{"compound": "an extra Ar atom in amorphous Ti35Al15N50", "system": "mean over cells", "method": "r2SCAN on a learned potential's geometries", "remark": "a learned potential made the glass; too high, as those sites weren't relaxed in DFT", "median energy of its other sites above the most stable [eV]": 4.31}
{"compound": "one additional F atom incorporated in an amorphous Ti42C17N41 matrix", "system": "mean value for the set of cells", "method": "r2SCAN on a learned potential's geometries", "remark": "a learned potential made the glass; too high, as those sites weren't relaxed in DFT", "median energy of its other sites above the most stable [eV]": 2.83}